First-principles data

Crystal, System, Method, Remark, Change in adsorption energy from the clean surface (positive if weaker) [eV]
CH2CH adsorbed on Mo(110) already carrying 8.0 O adatoms per square nanometre, 1.12 nm² surface supercell, rev-vdW-DF2, "this method missed its lab check on clean surfaces; the layer rearranges into a higher form than its reference, and a lower one may exist; an adsorbed state may be short-lived", 0.84
RhCl(PF3)2 adsorbed on the Rh(111) surface precovered with 5.1 × 10^14 C2H5/cm², 1.57 nm² surface supercell, rev-vdW-DF2, this method missed its lab check on clean surfaces; it may split as it lands, 1.49
H2 adsorbed on Ru(0001) precovered with 1.9 dmpd per nm², "1.59 nm² cell, dmpd: 2,4-dimethylpentadienyl", rev-vdW-DF2, this method missed its lab check on clean surfaces; an adsorbed state may be short-lived; it may split as it lands; the clean surface's cell may differ in width, 0.30